Computed values

crystal; space group; system; theory; remark; result
LaNiSi; I41md; -; PET-OMAD-S (machine-learned potential); -; volume 19.7 A^3/atom
rhombohedral RuCu (10-10) surface; #166; 6.0 Å thick film; PBE; doubtful: it includes the strain energy of another functional's geometry; surface energy per unit area 2.14 J/m²
zinc blende AlAs (110) surface; #216; 18.2 Å thick film; PBE; -; "⟨dNN⟩ 2.469 angstrom; slab thickness between the outermost nuclei 16.67 angstrom; separation of the closest pair of atoms 2.444 angstrom"
orthorhombic Si2C (010) surface; #20; 7.3 Å thick film; PBEsol; doubtful: it includes the strain energy of another functional's geometry; surface energy per unit area 1.68 J/m²